Crystal  System  Theory  Remark  Result
pristine (100) surface of TiN  reaction Ru(EtCp)2 → C14H17Ru* + H* (by C-H scission, on the surface's metal atoms; Ru(EtCp)2 = bis(ethylcyclopentadienyl)ruthenium) at a full inhibitor layer of CF3C2H4SH (bound by CF3C2H4SH → C3H4SF3* + ½ H2; 5.6 per nm²), 1.78 nm² cell, gas at 10 Pa  transition-state theory on optB88-vdW//r²SCAN+rVV10  not checked against measurements; from a constrained structure, not a true saddle; with estimated vibrations  activation energy for reaction out of the adsorbed state from the Arrhenius equation at 250 °C 6.70 eV; log10 of the first-order rate constant for reaction of the adsorbed species, in s⁻¹, at 250 °C -51.0; log10 γ (γ = reaction probability per collision) at 250 °C -61.3
OH-terminated amorphous SiO2 (4.1 OH nm⁻²)  reaction [C8H18O3P]* + Mo(CO)6 → [C8H18O3P]Mo(CO)5* + CO at a full inhibitor layer of octylphosphonic acid (bound by OctPO3H2 + OH* → PC8H18O3* + H2O; 4.1 per nm²), less one molecule per cell,, 1.45 nm² cell, gas at 10 Pa  transition-state theory on rev-vdW-DF2//r²SCAN+rVV10  not checked against measurements; an unconfirmed saddle; one patch of a glass that a learned potential made; the reference layer relaxed to a lower form; the slab has a lower form; with estimated vibrations  activation energy for reaction out of the adsorbed state from the Arrhenius equation at 250 °C 2.01 eV; log10 of the first-order rate constant for reaction of the adsorbed species, in s⁻¹, at 250 °C -7.2; log10 of the reverse rate constant in s⁻¹ at 250 °C 9.3; log10 γ (γ = reaction probability per collision) at 250 °C -20.6
bare (110) face of tungsten  reaction [C5H8N]* + Hf(NMe2)4 → NMe2* + [C5H8N]Hf(NMe2)3* (Hf(NMe2)4 = tetrakis(dimethylamido)hafnium) at a full inhibitor layer of pentanenitrile (bound by BuCN → C5H8N* + ½ H2; 2.7 per nm²), 1.48 nm² cell, gas at 10 Pa  transition-state theory on optB88-vdW//r²SCAN+rVV10  not checked against measurements; the top may be a constrained point on the way into the layer; with estimated vibrations  log10 of the first-order rate constant for reaction of the adsorbed species, in s⁻¹, at 250 °C -6.6
amorphous WO3 with 4.1 OH per nm² (a model of tungsten's native oxide), carrying the product of O-H* + Mo(cht)(CO)3 → O-Mo(CO)3(cht·H)*  reaction Mo(CO)3(cht·H)* + H2 → MoH(CO)3* + cht·H2, 1.46 nm² cell, gas at 10 Pa  transition-state theory on optB88-vdW//r²SCAN+rVV10  not checked against measurements; one patch of a glass that a learned potential made; other bonds change too; the precursor's own reaction is doubtful  Arrhenius desorption energy E_des of the gaseous product, T = 250 °C 0.90 eV; log10(k_des/s⁻¹) of the gaseous product at 250 °C 9.8
Si0.5Ge0.5(100) with Si–Ge dimers each carrying OH on the Si and H on the Ge, the OH alternating sides along the row  reaction Ru(tmm)(CO)3 → Ru(tmm)(CO)2* + CO (Ru(tmm)(CO)3 = tricarbonyl(trimethylenemethane)ruthenium) at a full inhibitor layer of (dimethylamino)trimethylsilane (bound by SiMe3(NMe2) + H* → SiC3H9* + C2H7N; 3.3 per nm²), less one molecule per cell,, 1.22 nm² cell, gas at 10 Pa  transition-state theory on rev-vdW-DF2//r²SCAN+rVV10  not checked against measurements; a spectator ligand has slipped on or left its metal; from a constrained structure, not a true saddle; one random arrangement of the alloy; the constraint may raise the top; the true top may be higher; with estimated vibrations  activation energy for reaction out of the adsorbed state from the Arrhenius equation at 250 °C 2.04 eV; log10 of the first-order rate constant for reaction of the adsorbed species, in s⁻¹, at 250 °C -7.6; log10 γ (γ = reaction probability per collision) at 250 °C -21.9
OH-terminated amorphous TiO2 (4.1 groups/nm²) with Mo(C6H6)* from Mo(C6H6)2 adsorption (C6H6 given off as the byproduct)  reaction Mo(C6H6)* + H2 → MoH(C6H6·H)*, 1.46 nm² cell  r²SCAN+rVV10  one patch of a glass that a learned potential made; the precursor's own reaction is doubtful; the reference surface relaxed to a lower form  Bader charge of the reacting Mo atom at the transition state 1.39 e; Bader charge of the reacting C atom at the transition state -0.08 e
clean C54-TiSi2(001) surface  reaction HfCp(OMe)3 → Hf(OMe)3* + C5H5* (HfCp(OMe)3 = (cyclopentadienyl)trimethoxohafnium), 1.57 nm² cell  r²SCAN+rVV10  the saddle may be that of another motion; the slab has a lower form  smallest of the 5 scissile hafnium–carbon bond distances at the transition state 2.66 Å; longest of the 5 scissile Hf–C bond lengths in the TS geometry 4.66 Å; lower bound on the imaginary frequency along the reaction coordinate at the transition state 99 cm⁻¹
amorphous Si3N4 with 4.3 F and 4.3 NH per nm²  reaction RuCp2 → Ru(C5H5)* + C5H5* (opening one of the surface's Si-N bonds; RuCp2 = bis(cyclopentadienyl)ruthenium), 1.16 nm² cell, gas at 10 Pa  transition-state theory on ωB97M-V//r²SCAN+rVV10  r2SCAN+rVV10 missed its lab check on sticking probabilities; a higher saddle may lie on the way; crowded by its periodic images; its edge-sharing tetrahedra may be unusually reactive; one patch of a glass that a learned potential made; the product can fall back, so it assumes a further step that takes 1 s; the saddle covers only part of the step; the slab has a lower form; with estimated vibrations  log10 of the net turnover frequency in s⁻¹ at 150 °C, neglecting competing reactions -37.9; log10 of the net turnover frequency in s⁻¹ at 250 °C, neglecting competing reactions -33.1; log10 of the net turnover frequency in s⁻¹ at 350 °C, neglecting competing reactions -29.8; log10 of the net turnover frequency in s⁻¹ at 450 °C, neglecting competing reactions -27.4
OH-terminated amorphous Al2O3 (7.2 OH nm⁻²)  reaction [C6H5FN]* + MoCl5 → Cl* + [C6H5FN]MoCl4 at a full inhibitor layer of FC6H4NH2 (bound by FC6H4NH2 + OH* → C6H5NF* + H2O; 3.6 per nm²), 1.11 nm² cell, gas at 10 Pa  transition-state theory on rev-vdW-DF2//r²SCAN+rVV10  not checked against measurements; from a constrained structure, not a true saddle; in the adsorbed product the ligand only bridges to the surface; one patch of a glass that a learned potential made; the adsorbed precursor is ionized, so this holds only at about one per cell; the constraint may raise the top; the slab has a lower form; with estimated vibrations  log10 of the net turnover frequency in s⁻¹ at 250 °C, neglecting competing reactions -11.1; log10 of the net turnover frequency in s⁻¹ at 400 °C, neglecting competing reactions -9.1; log10 of the net turnover frequency in s⁻¹ at 550 °C, neglecting competing reactions -7.9
Mo native oxide, modeled as a-MoO3 with 4.1 OH/nm²  reaction Ru(tmm)(CO)3 → Ru(tmm)(CO)2* + CO (Ru(tmm)(CO)3 = tricarbonyl(trimethylenemethane)ruthenium), 1.46 nm² cell  optB88-vdW//r²SCAN+rVV10  not checked against measurements; one patch of a glass that a learned potential made  E(adsorbed products) − E(separated reactants) -0.10 eV; ΔE_rxn (separated reactants → separated products) 0.12 eV
amorphous Ta2O5 with 4.7 OH per nm², carrying the product of O-H* + MoO2Br2 → O-MoO2Br* + HBr  reaction MoO2Br* + H2 → MoHO2* + HBr, 1.27 nm² cell  rev-vdW-DF2//r²SCAN+rVV10  not checked against measurements; one patch of a glass that a learned potential made; the adsorbed and transition states count from slightly different forms of the surface; the precursor's own reaction is doubtful; the slab has a lower form  Ea from the adsorbed state 1.54 eV
NH2/H-terminated Si(100)-(2×1) (one of each per dimer, all NH2 on the same side of the dimer row)  bis(cyclopentadienyl)ruthenium adsorbed, 1.18 nm² cell  rev-vdW-DF2//r²SCAN+rVV10  not checked against measurements  ΔE_ads for the molecularly adsorbed state (negative = stable) -0.61 eV
disordered RuO2 layer on Ru(0001), with 3.8 OH per nm² (a model of ruthenium's native oxide)  bis(ethylcyclopentadienyl)ruthenium adsorbed on a full inhibitor layer of pyridine (bound by pyridine → pyridine*; 1.9 per nm²), 1.57 nm² cell  optB88-vdW//r²SCAN+rVV10  not checked against measurements; its electronic state is in doubt; one patch of a glass that a learned potential made; the reference layer relaxed to a lower form  ΔE_ads for the molecularly adsorbed state (negative = stable) -1.39 eV
OH-terminated amorphous HfO2 (6.7 OH nm⁻²)  reaction HfCl4 → HfCl3* + Cl* at a full inhibitor layer of pinacolborane (bound by HBpin + H* → BC6H12O2* + H2; 3.3 per nm²), less one molecule per cell,, 1.19 nm² cell  ωB97M-V//r²SCAN+rVV10  not checked against measurements; one patch of a glass that a learned potential made  E(adsorbed products) − E(separated reactants) -1.67 eV
bare cubic TaN(100), distorted  HfCl4 adsorbed on a full inhibitor layer of 3-hexyne (bound by hexyne → C6H9* + ½ H2; 3.2 per nm²), less one molecule per cell,, 1.54 nm² cell  transition-state theory on optB88-vdW//r²SCAN+rVV10  not checked against measurements; it binds more strongly between the inhibitors; its electronic state is in doubt; the ideal slab's distortion is peculiar to this cell; with estimated vibrations  Arrhenius activation energy Ea,des for desorption of the intact molecule, T = 250 °C 1.03 eV; decadic logarithm of the molecular desorption rate constant in s⁻¹ at 150 °C 5.7; decadic logarithm of the molecular desorption rate constant in s⁻¹ at 250 °C 8.0; decadic logarithm of the molecular desorption rate constant in s⁻¹ at 350 °C 9.6
model of the native oxide film on cobalt, wurtzite CoO(0001) with bridging OH at a surface density of 5.7 nm⁻²  reaction O-H* + Mo(PhEt)2 → O-Mo(PhEt)(PhEt·H)* (Mo(PhEt)2 = bis(ethylbenzene)molybdenum), 1.40 nm² cell  r²SCAN+rVV10  this method missed its lab check on barriers; a lower path may exist  Ea from the adsorbed state 1.71 eV; apparent barrier (transition state vs. separated reactants) 0.59 eV